Calculations on the reaction Rh(EtCp)(chd)* → Rh(cyclo[C(CHCH3)CHCHCHCH])(chd)* + H* on Rh(111) precovered with 7.6 O per nm² (1.57 nm² cell, chd: 1,3-cyclohexadiene) with harmonic transition-state theory on r2SCAN+rVV10//rev-vdW-DF2 (remark: the same calculation in rev-vdW-DF2 missed its lab check on clean surfaces' barriers; the energy of spin polarization is rev-vdW-DF2's; the layer rearranges into a lower form than its reference; includes a transfer of charge that depends on the cell, and is probably overstated; the layer has a lower arrangement that the search missed; the barrier may be too high, as the path starts above the reactants' lowest state; counts from the reactant's rearranged layer; the top may be too high, as its layer is in a higher form than the reactant's; the search may have missed a lower arrangement of the layer; the slab's lower magnetic state isn't used; may be too fast, as any rise to the separated fragments isn't counted) yield a log10 of the forward rate constant in s⁻¹ (200 °C) of 11.2, a log10 of the forward rate constant in s⁻¹ (300 °C) of 11.3 and a log10 of the forward rate constant in s⁻¹ (400 °C) of 11.4.